1. Si3C [P-4m2, no. 115], antimony replacing silicon (SbSi) (next to 4 Si), 8.33% Sb-doped: revTPSS DOS within ~0.4 eV of EF 0.157 states/eV per atom
2. Rb2CaH4 [I4/mmm, no. 139]: HSE06@PBE calculated energy gap 4.5 eV